Calculated properties

r²SCAN gives the (2 2 1) facet of Ta₃Ga₂N (P4₁32, #213) an E_surf of 1.97 J/m². r²SCAN gives the (11-3) surface of Zr4W3Mo3Re2 (C2/m) an E_surf of 3.05 J/m². r²SCAN gives the (0001) facet of CuZr₈N₈S₅ (P3m1, #156) an E_surf of 0.78 J/m². r²SCAN predicts that the (101̄0) facet of Nd₃BeAlSe₃S₄ (P6₃mc, #186) (another cut) has an E_surf of 0.65 J/m². r²SCAN predicts that the (0 1 2) facet of Ti₃BO (P2₁/c, #14) has an E_surf of 2.43 J/m². r²SCAN predicts that the (1 1 1̄) facet of monoclinic barium orthotitanate has an E_surf of 0.69 J/m². r2SCAN+rVV10 predicts that the (0 0 1) facet of CdAlSiP₃ (P2₁, #4) has an E_surf of 0.87 J/m². r²SCAN gives the (011̄1) facet of NaNb₃N₄ (P3̄m1, #164) an E_surf of 1.40 J/m². r²SCAN gives the (0 0 1) facet of CuAu (I4₁/amd, #141) an E_surf of 1.24 J/m². r2SCAN+rVV10 gives the (1 1 0) facet of TeClF₅ (tellurium chloride pentafluoride) (P1, #1) an E_surf of 0.10 J/m². r2SCAN+rVV10 gives the (1 0 1) facet of Cs₃SbS₄ (cesium tetrathioantimonate) (Pnma, #62) an E_surf of 0.31 J/m². r²SCAN predicts that the (0 1 0) facet of AlRuO₄ (Cmmm, #65) has an E_surf of 0.57 J/m².